DFT results

At the rev-vdW-DF2 level, a sheet of CoO8I2 in R-3 (2 layers) shows a maximum site-projected spin moment of 0.074 Bohr magnetons.

At the DFT (PBE) level, a (111) slab of L12 Ag3In (thickness t = 7.3 Å) shows a surface energy of 0.6 J/m^2.

According to r2SCAN meta-GGA, a (010) thin film of InGaAlAs3 (~10 Å thick ({100} of the parent tetragonal lattice), outermost As replaced by P) has an ionisation energy of 5.4 eV.

At the DFT (PBEsol) level, wurtzite magnesium oxide in No. 186 shows an electron band mass of 0.34 m₀.

At the PET-OMat-S (machine-learned potential) level, Li6VBr2Cl6 in No. 225 shows an alloy formation enthalpy from the Fm-3m parent compounds Li6VCl8 and Li6VBr8 of 11.41 meV per atom, a Voigt-Reuss-Hill Poisson ratio ν_VRH of 0.246, a longitudinal acoustic velocity (polycrystalline average) of 4.056 km s⁻¹, a polycrystalline shear wave velocity of 2.352 km s⁻¹ and a Debye temperature from elastic constants of 288.4 K.

At the DFT (PBE) level, a (010) slab of TaMo in No. 65 (thickness t = 7.0 Å) shows a work function of 4.7 eV.

At the DFT-LDA level, neutral Mg_{i} in D019 Mg3Sn (24-atom cell, Sn-rich growth conditions) (remark: doubtful: it includes the strain energy of another functional's geometry) shows a formation energy E_f of 1.4 eV.

According to DFT (PBEsol), Al_{Mn} in Cr2MnO4 in No. 141 (1/4 substitution) (remark: doubtful: the moment doesn't fit the electron count, so bands are partly filled on this k-mesh) has a total magnetic moment per cell of 8.555 Bohr magnetons and a maximum site-projected spin moment of 4.178 Bohr magnetons.

According to DFT (PBEsol), L12 TiZn3 in No. 221 has a lattice constant a of 3.854 Å, a mass per unit volume of 7.077 g/cc, an average nearest-neighbor distance of 2.725 Å and a shortest interatomic contact of 2.725 Å. Measurements on it find a = 3.932 Å (Cu3Au type (L1_2), X-ray diffraction).

At the PET-OMat-S (machine-learned potential) level, β-tin nitride shows a stiffness matrix element C44 of 20.59 GPa, a Voigt-Reuss-Hill Poisson ratio ν_VRH of 0.375, an estimated Vickers hardness (empirical correlation) of 4.511 GPa, a longitudinal acoustic velocity (polycrystalline average) of 5.118 km s⁻¹, a polycrystalline shear wave velocity of 2.288 km s⁻¹ and a Debye temperature from elastic constants of 298.1 K. Measurements on Sn3N4 (γ, spinel, Fd-3m) find a Vickers hardness of 11 GPa.

At the WC level, a (110) slab of aluminum arsenide (thickness t = 8.0 Å) (remark: doubtful: it includes the strain energy of another functional's geometry) shows a surface energy of 0.8 J/m^2.

At the DFT (PBEsol) level, ordered YAl0.5In0.5N2 in No. 25 shows an average high-frequency dielectric constant of 8.443.

According to DFT (PBEsol), a (101) slab of SnSi2 in No. 141 (8.0 Å thick hydrogen-passivated film) has a theoretical energy band gap of 0.7 eV.

According to DFT (PBE), the (010) surface of HfZrO4 in Cmmm (6.9 Å film) has a surface energy of 0.7 J/m^2.

At the PBE+D3(BJ) level, a sheet of W2MoReS8 in Pm (2 layers) shows a density of states N(E) averaged over approximately E_F ± 0.2 eV of 0.449 states/eV per atom.

According to DFT-LDA, Hf substituting for Y in YCuZnP2 in P3m1 (1 in 6) (remark: doubtful: it includes the strain energy of another functional's geometry) has a substitutional energy of 1.7 eV.